First-principles data

Compound & Symmetry & System & Method & Remark & Result \\
\hline
tungstenite (WS$_{2}$) & P6$_{3}$/mmc, No. 194 & C substitutional on S, net spin moment: 0 μB for charge 0, 1 μB for charge -1 & DD-r2SCAN + one-dimensional multiphonon theory with HSE06 coupling & from an extrapolated curve; other routes probably dominate; such values missed their lab check badly, and real capture can be far faster & direct nonradiative multiphonon hole capture cross section at T = 300 K, initial charge state -1 1e-17 cm² \\
rearranged configuration of the OH-covered amorphous Al$_{2}$O$_{3}$ surface after exchange of 1.8 OH groups per nm² for Br & - & reaction OH(surface) + HBr(g) → Br(surface) + H2O(g), cell area 1.11 nm² & HSE06//r2SCAN+rVV10 & not checked against measurements; a rebuilt layer, which a real surface needn't reach; one patch of a glass that a learned potential made & interval-averaged reaction energy (coverage from 0.9/nm² to the current coverage) -0.09 eV \\